Computed values

(0001) surface of β-Si<sub>3</sub>N<sub>4</sub> bearing 6.0 chlorine atoms and 6.0 NH groups per square nanometer, aniline adsorbed, 1.50 nm² periodic slab model; r2SCAN+rVV10; shortest distance from the molecule's N to the surface's Cl 3.28 Å; net Bader charge of the adsorbed molecule 0.02 e